Calculations on the reaction Cu(acac)2* → Cu(CH3C(O)CHC(CH2)O)(acac)* + H* on Al-terminated θ-CuAl2(001) precovered with 16.4 H per nm² (1.83 nm² cell, acac: acetylacetonate) with optB88-vdW//rev-vdW-DF2 (remark: the same calculation in rev-vdW-DF2 missed its lab check on clean surfaces' barriers; the barrier may be too high, as the path starts above the reactants' lowest state; the surface itself rearranges; the layer rearranges into a higher form than its reference, and a lower one may exist; may include a further rebuilding of the surface; the clean surface was searched harder than the layer; it binds differently on the clean surface) yield a ΔETS relative to the clean surface (gas-phase reference for both) of 1.09 eV.
With ωB97X-D3(BJ), we obtain for the gas-phase ligand exchange Mo(N(CH3)2)4 + AlH3 → MoH(N(CH3)2)3 + AlH2(N(CH3)2) a S(TS) − ΣS(isolated starting reactants) at 298 K and 1 bar for step 1 of 2 on the singlet path of -137.6 J/(mol K) and a zero-point energy contribution to the transition-state enthalpy relative to the separated reactants (singlet pathway, step 1 of 2) of 7.2 kJ/mol.
Calculations on gaseous AlMe2(O2CH) (name: (formato)dimethylaluminium) with binary-encounter-Bethe (BEB) theory on G0W0 levels//ωB97X-D3(BJ) (remark: this method missed its lab check) yield a maximum total ionisation cross section by electron impact of 14.1 Å².
Calculations on C migration at Mo(100) (toward the bulk) (1.3 C atoms/nm², from the lowest-energy site within 2.15 Å below the surface to the lowest-energy site at a depth of 2.15–4.3 Å) with RPBE + harmonic transition-state theory on rescaled rev-vdW-DF2 geometries and vibrations (remark: the same calculation in rev-vdW-DF2 missed its lab check) yield a log₁₀(k/s⁻¹) at 200 °C of -7.8, a log₁₀(k/s⁻¹) at 300 °C of -4.1 and a log₁₀(k/s⁻¹) at 400 °C of -1.6.
Calculations on the gas-phase reaction of RhCl(CO)2 with Cl2 giving the oxidative-addition product RhCl3(CO)2 with ωB97X-D3(BJ) yield a Hirshfeld charge of Rh in the first reactant of 0.27 e, a r_Cl–Cl (reacting bond, reactant 2) of 1.98 Å, a Cl-Cl Mayer bond order (reacting bond, second reactant) of 1.10 and a Cl Hirshfeld charge (reaction site, second reactant) of 0 e.
Calculations on gaseous AuBr2 (name: gold dibromide) with PBE0-D3(BJ)//ωB97X-D3(BJ) yield an adiabatic EA of 4.10 eV.
With r2SCAN on HSE06 geometries, we obtain for a pair made of a hafnium substitutional on silicon and copper in an interstitial position in α-quartz silicon dioxide (P3221, no. 154) (charge 0, spin 1/2, about C1 symmetry, nucleus: Hf with 4 O at 1.93 to 1.98 Å and 1 Cu at 2.61 Å, part of the defect, 2.61 Å from the atom with the most spin) (remark: hardly checked against measurements for such a metal; this charge is never the stable one; the isotropic part lacks core polarization) a ¹⁷⁷Hf isotropic hyperfine parameter a_iso of 234 MHz and an axial part (A∥ − A_iso)/2 of the ¹⁷⁷Hf hyperfine tensor of 9.52 MHz.
With r2SCAN ΔSCF on r2SCAN+rVV10 geometries, we obtain for a surface Cu atom (bonded to 8 Cu, and to Sn of the adsorbate; level with the adsorbate-free surface's top heavy atom; one of 2 alike) beside reacted Sn(NMe2)4 (split into C6H18N3Sn (on Cu) and C2H6N (on Cu)) on clean Cu(100) surface (0.99 nm⁻² coverage) (remark: its lab check passed, but had no case like this; other products may be lower) a Cu 2p3/2 BE (vs. EF, one-point calibration to experiment) of 932.78 eV, a Cu 2p3/2 core-level shift with respect to the substrate line of -0.02 eV, a Cu 2p3/2 XPS shift due to initial-state effects, measured from the substrate's own peak of -0.20 eV and a final-state term of ΔEB(Cu 2p3/2) relative to the substrate peak of 0.18 eV.
With r2SCAN ΔSCF, we obtain for a pair made of sulfur on a lattice site and nickel in an interstitial position in diamond cubic silicon (Fd-3m, no. 227) (charge 0, atom: S with 1 Ni at 2.17 Å and 3 Si at 2.22 to 2.37 Å, part of the defect) (remark: such values missed their lab check, which had only other elements; one k-point can split like atoms by about 0.3 eV; less sure, as charge may have moved towards the hole) a S 2p BE shift referenced to the sulfur-on-silicon defect with charge 0 of -0.18 eV and a final-state contribution to the S 2p core-level shift relative to S on the Si site in charge state 0 of 0.16 eV.
Calculations on a Ga atom (bonded to 5 O at 1.85 to 2.08 Å) in non-crystalline In-Ga oxide of metal composition In:Ga = 1:2 (sample 4, generated by quenching, no defect introduced) with r2SCAN (remark: such values missed their lab check; a learned potential made the glass) yield a C_Q (e²qQ/h) of ⁷¹Ga of -11.4 MHz and a quadrupolar asymmetry parameter ηQ of 0.60.
Calculations on an added fluorine atom in amorphous Ru72B28 (in one cell, at the highest saddle of the easiest endless path, with nearby atoms B 1.89, Ru 2.11, Ru 2.22, Ru 2.27, Ru 2.28 Å away, without zero-point energy) with r2SCAN (remark: not checked against measurements; for H in metallic glasses such barriers are mostly above the measured ones; a learned potential made the glass) yield a permeability activation energy EΦ per atom referenced to F2(g) of 1.52 eV.
With rev-vdW-DF2, we obtain for gaseous Ca(C5Me5)2(thf)2 (from the C2/c crystal, 4 f.u. per primitive cell, hypothetical, assumed isostructural with the Sr analogue) an electric dipole moment of 7.25 D, an average Ca-O bond distance of 2.494 Å and an average Ca-C bond distance of 2.704 Å.